orthorhombic BeSiN₂, Sb substituting for Be (Sb(Be)), 1 in 8 | PBEsol (remark: doubtful: the moment doesn't fit the electron count, so bands are partly filled on this k-mesh) | net magnetic moment of the simulation cell (spin only): 0.656 Bohr magnetons | highest spin moment of any atom: 0.103 Bohr magnetons
BaMo₂F₈ (space group Immm, #71), neutral interstitial Cu atom (Cuᵢ), 33-atom cell | r2SCAN (remark: not the ground state) | net magnetic moment of the simulation cell (spin only): 19 Bohr magnetons | highest spin moment of any atom: 2.285 Bohr magnetons